Computed values

We ran PBEsol on La2BiTe (I41/amd, #141) and found that its magnetization M is 0.00 μ_B/atom.
We ran r2SCAN on hexagonal barium monoaluminate(10-12) (P63, #173) and found that its γ_surf is 1.52 J/m2.
We ran r²SCAN+rVV10, against HSE06's band edges on a Na atom occupying a Mg lattice site (NaMg) in ordered MgTe0.5Se0.5 (R3m, #160) and found that its acceptor level position above Ev is 0.44 eV and its trap depth of the deepest defect level, relative to the nearest band edge is 0.44 eV.
When HfCuGa (P63/mmc, #194) is calculated with r2SCAN, the crystal elongation from the Wulff construction is 1, the equilibrium morphology flatness is 1.22, the weighted surface energy of the Wulff shape is 1.78 J/m2, the nanoparticle formation energy (size 5 nm) is -0.196 eV atom⁻¹ and the sphericity of the Wulff shape is 0.94.
When Na2ThSe3 (C2/m, #12) is calculated with r²SCAN+rVV10, the volumetric mass density is 5.30 g/cm^3, the energy relative to competing phases is -116 meV atom⁻¹ and the atomisation energy per atom is 4.55 eV atom⁻¹.
When Ti3SnO (Cmcm) is calculated with r2SCAN, the bulk elastic modulus is 146 GPa.
We ran r²SCAN+rVV10 on a neutral vacancy on the Se sublattice (VSe) in Sn2Sb2Se5 (P-3m1, #164) and found that its ΔM_tot per vacancy is 0.00 Bohr magnetons.
When CaZn2As2 (P-3m1) is calculated with HSE06 with spin-orbit coupling where it matters, at 300 K, the hole density-of-states effective mass (HSE06) is 0.31 m0.
When LaRu3B2(10-10) (P6/mmm, #191) is calculated with r2SCAN, the γ_surf is 1.97 J/m2.
We ran the study of adsorption in HSE06 (starting from r²SCAN+rVV10's structures) on Sn3S4(0 0 1) (C2/m, #12) and found that its energy of adsorption of CO from the Heyd–Scuseria–Ernzerhof (HSE06) functional is -0.10 eV.
When LaSnO(1 0 2) (P4/nmm, #129) is calculated with r2SCAN (remark: on (102), N next to La, H to La and O), the dissociation barrier of adsorbed NH3 (r2SCAN) is 0.82 eV and the ETS for NH3 dissociation in r2SCAN is -0.039 eV.
We ran RPBE on the (10-11) surface of ZrNiZn4 (R3m) (remark: on the Zn side of (10−11), C next to Zn, O to Zr) and found that its RPBE energy barrier for dissociative chemisorption of CO2(g) is 0.417 eV, its RPBE transition-state energy for CO2 dissociation is 0.42 eV and its RPBE dissociative adsorption energy of CO2 (adjacent fragments) is 0.03 eV.
When ZnC4O4N6H10Cl2 (P21/c, #14) is calculated with an optimally tuned hybrid (PBE-based), the tuned short-range Hartree–Fock exchange fraction is 47.0 % and the spread Ω of the Wannier function used in the optimal tuning is 1.79 Å².
We ran r2SCAN on Mg2HgCdSe4 (I-42m, #121) and found that its volumetric mass density is 5.08 g/cm^3, its energy relative to competing phases is 12 meV atom⁻¹ and its atomisation energy per atom is 2.86 eV atom⁻¹.
We ran G0W0 with spin-orbit coupling on kyawthuite (bismuth antimonate) and found that its calculated VBM–CBM gap is 4.45 eV.
We ran r²SCAN, against HSE06's band edges on Si on Zn's site in chalcopyrite ZnSiAs2 (I-42d) and found that its donor energy level below the bottom of the conduction band is 0.51 eV and its trap depth of the deepest defect level, relative to the nearest band edge is 0.63 eV.